Simulation summary

Within PBEsol, Ga2RbF7 (#65) is found to have a highest zone-centre vibration of the computed cell of 545.1 cm⁻¹.
PbMg7S4Se2Te2 (#107) was studied in PET-OMat-S (machine-learned potential), where its highest zone-centre vibration of the computed cell equals 306.3 cm⁻¹ and its energy of mixing from Pb4S2SeTe and Mg4S2SeTe in the P4mm structure equals 47.50 meV/atom.
Within PET-OMAD-S (machine-learned potential), Ta3TiMo2Pt2 (I4mm) is found to have a highest zone-centre vibration of the computed cell of 268.7 cm⁻¹.
ScGa3Y2N6 (#5) was studied in PET-MAD-S 1.6 (machine-learned potential), where its highest zone-centre vibration of the computed cell equals 670.6 cm⁻¹.